{"formula": "W2C", "sg": "P-31m, No. 162", "case": "vacancy-assisted cadmium migration, substitutional on the W site, paired with V_W", "xc": "RPBE on r2SCAN geometries", "remark": "not checked against measurements", "E_b(solute–vacancy), with E_b > 0 for attraction [eV]": 0.47}
{"formula": "RuSi", "sg": "Pm-3m, No. 221", "case": "vacancy-assisted tin migration, substitutional on the Si site, paired with V_Si", "xc": "DFT-r2SCAN", "remark": "not checked against measurements", "E_b(solute–vacancy), with E_b > 0 for attraction [eV]": 0.34}